First-principles data

vacancy-ordered double perovskite cesium hexaiodotellurate by DFT (PBE) -> theoretical density 4.34 g/cc, decomposition energy ΔE_d (compound minus competing phases) -64 meV atom⁻¹, cohesive energy E_c 2.14 eV per atom; vs measured: density = 4.83 g/cm³ (K2PtCl6 type, calculated from X-ray cell, X-ray powder diffraction)